According to r²SCAN on HSE06 geometries, an oxygen–zinc divacancy in zinc(II) oxide (ZnO) (charge +2, spin 1, about Cs symmetry, nucleus: Zn with 4 O at 1.93 to 2.00 Å, 2.0 Å from the atom with the most spin, mean of 2 alike) (remark: the isotropic part lacks core polarization) has an isotropic hyperfine coupling constant of ⁶⁷Zn of -10.1 MHz and an axial hyperfine parameter b(⁶⁷Zn) (where A∥ = a + 2b) of -1.08 MHz.